Calculated properties

Compound; Case; Functional; Remark; Result
H/Si₀.₅Ge₀.₅(100)-(2×1) (two H per dimer, one on each atom); reaction Si-H* + AsH3 → Si-AsH2* + H2, 1.22 nm² cell; r²SCAN+rVV10; "not checked against measurements; one random arrangement of the alloy"; "ΔE, separated reactants → adsorbed products -0.43 eV; ΔE_rxn (separated reactants → separated products) -0.41 eV; by-product desorption energy 0.01 eV"
the gas-phase reaction TiCp(OMe)3 + H2O → TiCp(OH)(OMe)2 + MeOH; -; transition-state theory on ωB97M-V//PBE0-D3(BJ); "not checked against measurements; the barrier from the reactants' complex may be much higher"; "log10(k′/s⁻¹), with k′ the pseudo-first-order rate constant at 100 Pa co-reactant and 200 °C -2.0; log10(k′/s⁻¹), with k′ the pseudo-first-order rate constant at 100 Pa co-reactant and 300 °C -1.3; log10(k′/s⁻¹), with k′ the pseudo-first-order rate constant at 100 Pa co-reactant and 400 °C -0.9"